An O atom (bonded to 1 In and 2 Ga at 1.81 to 2.15 Å) in amorphous InGaZnO4 of low density (5.53 g/cm³) (defect-free, quenched sample 5) was studied in r²SCAN with semicore states (remark: such values missed their lab check; a learned potential made the glass), where its ¹⁷O quadrupolar coupling constant C_Q equals 5.67 MHz.